* silicon vacancy close to the Si(110)/SiO2 interface, Δz = 2.9 Å into Si from interface 1, site with coordination 4 (all Si): HSE06 (remark: one site in one model; this method missed its lab check) vertical level above valence band of Si (charge 0 to -1) 0.88 eV, relaxation energy after the vertical transition (charge 0 to -1) 0.20 eV, vertical level above valence band of Si (charge -1 to 0) 0.51 eV, relaxation energy after the vertical transition (charge -1 to 0) 0.17 eV, mass-weighted displacement ΔQ between the charge states (0/-1) 2.4 amu^½ Å